Simulation summary

With MGGAC, we obtain for cubic AuV$_3$N (No. 221) a density of states within about 0.4 eV of the Fermi level of 0.860 states/eV per atom.
With PBEsol+SOC, we obtain for Ti2MnF9 (P-3m1) a density of states within about 0.4 eV of the Fermi level of 0.431 states/eV per atom, a largest spin moment on one atom of 4.514 μB and a largest orbital moment on one atom, in size of 0.024 μB.
Calculations on Zr4NiPt3Ge4 (Pm) (-3% uniaxial strain along [010]) with PBEsol yield a density of states within about 0.4 eV of the Fermi level of 0.306 states/eV per atom, an energy relative to the unstrained cell of 9.059 meV/atom and a uniaxial stress, positive in tension of -5.687 GPa.
With PBEsol, we obtain for rhombohedral Cu$_3$SrBa$_2$As$_3$ (No. 155) (R32 order with 42% unlike pairs) a density of states within about 0.4 eV of the Fermi level of 0.298 states/eV per atom and an energy relative to the R32 order with 67% unlike pairs of -4.099 meV/atom.
Calculations on trigonal VNbS$_2$Se$_2$ (No. 164) (no spin) with rVV10 yield a density of states within about 0.4 eV of the Fermi level of 0.637 states/eV per atom.
With PBEsol, we obtain for Ca2AlGaN2 (P4mm) (remark: doubtful) a density of states within about 0.4 eV of the Fermi level of 0.167 states/eV per atom.
Calculations on trigonal Ta$_{10}$Si$_6$C (No. 162) with vdW-DF3-opt1 yield a density of states within about 0.4 eV of the Fermi level of 0.425 states/eV per atom.
With LDA, we obtain for Mg4Ag4Bi3Sb (I4mm) a density of states within about 0.4 eV of the Fermi level of 0.208 states/eV per atom.
Calculations on TaTcIrAl (F-43m) with LDA yield a density of states within about 0.4 eV of the Fermi level of 0.090 states/eV per atom.
Calculations on W3ReS7Te (P3m1) with rev-vdW-DF2 yield a density of states within about 0.4 eV of the Fermi level of 0.343 states/eV per atom.
Calculations on Ga2AlN2P (P63mc) (-1.5% uniaxial strain along [1-100]) with r²SCAN+rVV10 yield a density of states within about 0.4 eV of the Fermi level of 0.053 states/eV per atom, an energy relative to the unstrained cell of 1.915 meV/atom and a uniaxial stress, positive in tension of -2.804 GPa.
With r²SCAN+rVV10+SOC, we obtain for tetragonal Ni$_4$PdIrGe$_4$Si$_2$ (No. 107) (+0.8% biaxial strain in the (100) plane) a density of states within about 0.4 eV of the Fermi level of 0.458 states/eV per atom.
Calculations on trigonal Ta$_3$NaRb$_2$S$_9$ (No. 164) with PBEsol yield a density of states within about 0.4 eV of the Fermi level of 0.318 states/eV per atom.
With PBEsol, we obtain for tetragonal SnMn$_2$YSi (No. 107) (+2% uniaxial strain along [110], other dimensions held) a density of states within about 0.4 eV of the Fermi level of 0.579 states/eV per atom, a largest spin moment on one atom of 2.197 μB, an energy relative to the unstrained cell of 4.499 meV/atom and a uniaxial stress, positive in tension of 4.196 GPa.
With WC, we obtain for monoclinic ordered Ga$_{0.5}$Al$_{0.5}$As$_{0.125}$P$_{0.125}$Sb$_{0.75}$ (No. 8) (at 6 GPa) a density of states within about 0.4 eV of the Fermi level of 0.053 states/eV per atom.
Calculations on trigonal Mo$_2$TiSi$_3$C$_6$ (No. 156) with PBEsol yield a density of states within about 0.4 eV of the Fermi level of 0.320 states/eV per atom.
With SOGGA, we obtain for triclinic Al$_{11}$Cr$_4$ (No. 2) (at 4 GPa) (remark: doubtful: the cells may differ in a second way, such as a distortion that only some of them made, so their differences needn't come from the stated change) a density of states within about 0.4 eV of the Fermi level of 0.532 states/eV per atom and a largest spin moment on one atom of 0.001 μB.
Calculations on tetragonal NbZr$_2$HfSe$_8$ (No. 139) with PBEsol yield a density of states within about 0.4 eV of the Fermi level of 0.756 states/eV per atom.
With LDA, we obtain for tetragonal Sn$_2$Co$_4$CuMn (No. 123) (+1.5% biaxial strain in the (001) plane) a density of states within about 0.4 eV of the Fermi level of 1.001 states/eV per atom, a spin polarisation near the Fermi level of -3.60 % and a largest spin moment on one atom of 2.882 μB.
With LDA, we obtain for orthorhombic VUC$_2$ (No. 62) (+2.25% uniaxial strain along [001]) a density of states within about 0.4 eV of the Fermi level of 1.013 states/eV per atom.
With GAM, we obtain for InAlBAs3 (P3m1, no. 156) (P3m1 atomic arrangement with 50% mixed pairs) a density of states within about 0.4 eV of the Fermi level of 0.050 states/eV per atom.
Calculations on trigonal Pb$_4$Ni (No. 152) (on the lattice of NiSn4) with PBEsol yield a density of states within about 0.4 eV of the Fermi level of 0.439 states/eV per atom.
Calculations on hexagonal GaW$_3$C$_2$ (No. 194) with LDA yield a density of states within about 0.4 eV of the Fermi level of 0.588 states/eV per atom.
Calculations on hexagonal Al$_3$Ti$_6$C$_2$N (No. 182) (+0.75% biaxial strain in the (0001) plane) with MGGAC yield a density of states within about 0.4 eV of the Fermi level of 0.375 states/eV per atom.